Relaxed structures from a DFT study of interstitial O near the interface of amorphous SiO2 on monolayer MoS2

They can include metastable forms and reference structures, such as a clean host or a free molecule. Learned potentials proposed many of the starting structures, and made any amorphous part.

A periodic cell (H16Mo32O173S64Si82, charge -2), relaxed in HSE06+D3(BJ):
367
Lattice="12.6898 10.9897 0 -12.6898 10.9897 0 0 0 22.2049" pbc="T T T"
S -0.808 2.802 1.543
S 10.294 11.035 1.547
S 2.362 2.807 1.553
S -5.572 5.542 1.565
S 3.949 5.546 1.563
S -2.393 5.55 1.553
S 0.779 5.555 1.553
S -7.155 8.296 1.567
S -3.981 8.307 1.563
S -0.817 8.294 1.559
S 2.369 8.296 1.582
S 5.534 8.295 1.559
S 8.711 8.297 1.554
S -11.914 11.042 1.558
S -8.745 11.045 1.561
S -5.574 11.044 1.564
S -2.4 11.039 1.557
S 0.775 11.045 1.56
S 3.945 11.047 1.56
S 7.116 11.043 1.555
S -7.152 13.792 1.562
S -3.982 13.786 1.562
S -0.81 13.792 1.558
S 2.361 13.797 1.563
S 5.535 13.793 1.561
S 8.708 13.787 1.55
S -5.573 16.526 1.567
S -2.392 16.535 1.562
S 0.779 16.542 1.566
S 3.947 16.536 1.569
S -0.818 19.278 1.566
S 2.373 19.284 1.597
Mo 0.777 1.888 3.087
Mo -3.976 4.627 3.09
Mo -0.81 4.637 3.083
Mo 2.36 4.634 3.097
Mo -5.559 7.379 3.094
Mo -2.4 7.379 3.095
Mo 0.77 7.379 3.098
Mo 3.953 7.374 3.101
Mo 7.127 7.378 3.087
Mo -10.329 10.139 3.107
Mo -7.16 10.134 3.102
Mo -3.988 10.125 3.099
Mo -0.812 10.126 3.094
Mo 2.361 10.136 3.102
Mo 5.532 10.131 3.097
Mo 8.703 10.123 3.087
Mo -8.743 12.88 3.092
Mo -5.569 12.875 3.102
Mo -2.396 12.871 3.097
Mo 0.777 12.876 3.097
Mo 3.949 12.877 3.096
Mo 7.124 12.874 3.094
Mo 10.295 12.871 3.083
Mo -7.159 15.619 3.103
Mo -3.979 15.616 3.098
Mo -0.81 15.625 3.097
Mo 2.362 15.623 3.108
Mo 5.534 15.619 3.103
Mo -2.402 18.367 3.099
Mo 0.77 18.368 3.107
Mo 3.954 18.361 3.11
Mo -0.813 21.115 3.093
S -0.807 2.811 4.6
S 2.358 2.801 4.631
S -5.557 5.544 4.632
S -2.397 5.543 4.624
S 0.768 5.546 4.633
S 3.945 5.544 4.64
S -7.142 8.29 4.624
S -3.983 8.292 4.636
S -0.815 8.296 4.633
S 2.361 8.297 4.635
S 5.546 8.289 4.621
S 8.7 8.295 4.629
S -5.572 11.045 4.641
S -2.404 11.034 4.622
S 0.771 11.046 4.638
S 7.122 11.044 4.63
S 10.283 11.037 4.612
S -11.922 11.054 4.636
S -8.746 11.063 4.632
S 3.948 11.053 4.633
S -7.158 13.788 4.639
S -3.978 13.786 4.639
S -0.807 13.796 4.618
S 2.363 13.786 4.639
S 5.539 13.785 4.637
S 8.718 13.785 4.629
S -5.565 16.538 4.633
S -2.4 16.535 4.633
S 0.769 16.537 4.644
S 3.952 16.531 4.646
S -0.819 19.289 4.638
S 2.361 19.29 4.642
H -7.897 8.883 6.769
O -1.681 1.485 7.094
H 4.945 8.753 7.055
O -1.592 12.365 7.156
O -8.147 9.621 7.328
H -0.625 17.708 7.349
O 4.755 9.623 7.409
H -0.621 7.009 7.5
H -1.929 11.55 7.533
H 10.813 11.619 7.479
O -1.539 4.067 7.583
O -1.529 6.756 7.677
H -2.502 8.363 7.687
O 9.736 9.069 7.68
O -1.69 14.954 7.689
H -2.394 19.269 7.687
O 0.679 2.629 7.768
O -3.044 9.165 7.76
O -1.481 17.632 7.773
O 0.627 13.694 7.93
Si -0.946 2.622 7.976
O -5.582 9.749 8.021
O 7.337 9.992 8.005
Si -1.002 13.546 8.079
Si -1.693 5.37 8.547
Si -7.106 10.031 8.492
Si 5.802 10.252 8.467
O 5.379 11.804 8.61
Si -1.769 16.271 8.633
Si 8.487 9.081 8.706
O -9.532 13.1 8.735
Si -4.31 9.067 8.763
O -7.39 11.57 8.861
O 3.081 13.092 8.854
O 7.957 7.583 9.029
Si 1.609 2.375 9.09
O -3.211 5.358 9.073
O -4.615 7.548 9.189
Si 1.53 13.258 9.217
O -3.265 16.41 9.189
O -7.117 14.061 9.424
O -5.938 16.301 9.405
Si -8.138 12.826 9.526
Si 4.565 12.876 9.496
O 5.413 14.233 9.479
O -1.227 2.327 9.562
O -5.839 5.316 9.611
O -0.545 5.319 9.651
O 0.875 11.841 9.729
O -1.292 13.23 9.657
Si -4.609 17.135 9.736
O 0.98 1.004 9.756
Si -4.439 6.086 9.834
O -7.315 9.138 9.816
O -0.637 16.095 9.763
O 5.735 9.567 9.919
O 4.169 5.159 10.031
O 1.429 3.61 10.095
O 8.897 9.714 10.125
O -4.045 9.901 10.113
O 1.833 6.197 10.196
Si -7.082 15.476 10.198
O 3.991 7.692 10.32
O 11.246 10.829 10.344
O 4.282 16.41 10.297
Si -0.499 1.156 10.419
O -1.597 10.778 10.429
O 1.299 14.363 10.398
Si 5.644 15.56 10.362
O 1.73 16.914 10.403
Si -0.57 12.021 10.477
Si 0.756 5.028 10.589
Si 0.619 15.797 10.727
Si 3.318 6.304 10.791
O 3.41 18.78 10.858
Si 4.67 8.974 10.965
Si 9.781 10.679 11.035
Si -8.29 9.013 11.081
Si -3.096 10.756 11.063
O 9.083 12.146 11.125
O -3.686 12.275 11.141
O 4.412 12.493 11.051
O -8.432 12.694 11.115
Si 3.154 17.228 11.082
O 3.517 10.075 11.23
O -9.25 10.294 11.24
O -4.162 6.066 11.407
O -4.538 17.135 11.352
O -6.826 15.398 11.801
O 5.909 15.321 11.943
O -0.273 1.497 11.976
O -0.218 12.373 12.01
O -2.118 16.924 11.983
O 0.533 5.024 12.136
Si 3.779 11.424 12.082
O -3.613 3.572 12.215
Si -9.032 11.614 12.153
O -3.64 14.691 12.173
O -1.794 5.45 12.296
O 5.507 8.703 12.328
O 0.198 15.974 12.295
Si -3.569 16.309 12.339
O 3.447 6.188 12.388
O -7.349 8.841 12.387
O 6.964 13.044 12.435
Si 8.589 13.053 12.382
O -5.82 13.187 12.447
Si -4.202 13.183 12.383
Si -3.332 5.16 12.476
O 0.728 9.958 12.494
O 9.865 10.07 12.542
O 0.716 21.061 12.533
O -3.084 10.15 12.563
O 2.387 12.018 12.618
O 3.115 16.896 12.67
O 0.149 7.373 12.82
O -10.417 12.152 12.761
O -0.172 18.582 12.761
Si 0.743 0.674 12.92
Si 0.868 11.521 12.869
Si -0.809 17.106 12.906
Si 6.107 14.232 13.115
Si -6.735 14.386 13.055
O 4.852 11.048 13.237
Si -0.506 5.873 13.273
O -7.996 11.182 13.32
O 7.402 10.246 13.396
Si 0.854 8.635 13.46
Si 5.861 9.798 13.476
O -5.499 10.398 13.532
Si 0.693 19.747 13.47
O 2.457 8.332 13.611
Si -7.022 9.912 13.566
O 9.086 12.255 13.716
O -3.728 12.383 13.727
O -8.157 13.955 13.695
O 2.206 19.176 13.668
Si 3.008 6.799 13.834
Si 8.926 10.637 13.756
Si -3.95 10.762 13.799
O 4.694 13.747 13.751
O -3.846 5.577 13.937
O -3.847 16.65 13.88
Si 2.788 17.708 14.03
O -5.899 14.993 14.313
O 0.221 0.825 14.425
O -1.558 6.794 14.392
O 0.517 11.774 14.414
O 6.94 14.79 14.388
O -1.312 16.97 14.444
O -0.146 4.804 14.481
O 1.913 5.99 14.574
O 4.376 6.889 14.741
O 0.256 9.18 14.893
O 5.653 9.179 14.936
O 1.633 16.979 14.923
O 4.171 17.822 14.87
O 0.107 20.219 14.912
Si -2.913 6.333 15.032
O -7.3 9.194 14.974
Si -2.819 17.034 15.059
O 2.478 3.736 15.228
O 9.378 10.037 15.169
O -3.483 10.166 15.198
Si -8.815 14.031 15.202
Si 4.137 13.807 15.273
O 2.978 14.9 15.319
Si 1.13 4.73 15.496
O -3.862 7.567 15.555
Si 0.322 10.638 15.552
Si -12.327 10.696 15.582
O -3.382 18.451 15.572
O 3.527 12.394 15.742
Si -7.89 7.963 15.833
Si 4.902 8.002 15.752
O -8.932 12.535 15.82
Si -6.098 14.806 15.911
Si 6.879 14.551 15.986
Si 1.859 15.804 16.015
O -10.822 10.737 16.14
O -7.697 14.787 16.16
O -2.724 5.309 16.289
Si 9.23 8.897 16.299
Si -3.672 8.98 16.274
O 5.311 14.258 16.3
O -2.83 15.965 16.27
O 0.349 3.449 16.423
O -0.974 11.087 16.374
O 7.744 13.241 16.418
O -5.381 13.416 16.399
O 0.576 14.876 16.401
O 1.595 10.735 16.536
O 3.725 8.708 16.617
O 12.034 11.025 16.746
O -6.73 7.423 16.838
O 5.969 7.418 16.842
O -9.078 8.528 16.771
O -5.379 15.977 16.773
O -5.236 4.798 16.86
O 1.325 5.686 16.872
Si -9.889 11.822 16.899
Si 2.672 11.83 16.99
O 7.854 9.163 17.134
O -2.353 8.866 17.19
O -4.989 9.333 17.186
O -3.126 12.236 17.252
O -2.211 19.875 17.302
O 2.39 16.44 17.412
Si -3.713 4.929 17.479
Si -3.91 15.884 17.474
Si -1.624 11.82 17.644
O 9.794 12.012 17.557
O 1.921 13.05 17.748
Si -4.431 13.076 17.68
O 1.942 1.837 17.79
H 3.909 4.923 17.8
Si 8.61 13.066 17.787
Si 0.596 13.998 17.787
Si 0.671 2.87 17.855
Si 6.653 8.399 17.942
O -8.973 10.956 17.915
Si -6.076 8.406 17.972
O 3.666 11.052 17.989
Si 11.309 11.703 18.011
O -0.737 13.133 18.017
Si -8.9 9.368 18.142
Si 3.835 9.435 18.058
O -3.413 3.498 18.168
O -3.857 14.483 18.268
Si 1.796 5.416 18.371
O -0.57 2.006 18.494
O 3.421 5.352 18.508
O 5.403 9.269 18.542
O -3.556 17.067 18.487
O -3.527 6.029 18.628
O -0.121 8.669 18.645
Si -1.67 9.129 18.628
O -7.357 9.156 18.649
H -6.021 11.79 18.596
O -5.274 12.337 18.84
O -0.097 19.351 18.765
Si -1.592 19.977 18.784
O 1.099 4.036 18.906
O -1.677 10.749 18.87
H 7.029 11.902 18.865
O 2.642 8.863 18.98
O 7.64 12.623 19.012
O 0.84 15.052 18.998
Si 2.024 16.18 18.98
O -10.085 8.871 19.119
O -5.284 7.76 19.214
O 7.373 7.765 19.245
O 11.22 10.557 19.174
O 1.341 6.612 19.369
Si 1.218 8.207 19.452
H 3.796 14.926 19.496
Si 1.252 19.121 19.637
Si -3.816 7.217 19.661
O -2.627 8.328 19.677
O 1.532 17.531 19.681
Si -3.869 18.136 19.653
O 3.328 15.7 19.81
O -2.636 19.186 19.752
O 0.94 8.707 20.968
O -3.972 17.46 21.112
O 0.89 19.694 21.1
O -3.899 6.681 21.182
H -4.774 16.988 21.344
H -4.611 6.078 21.396
H 1.637 8.562 21.612
H 1.586 19.68 21.763
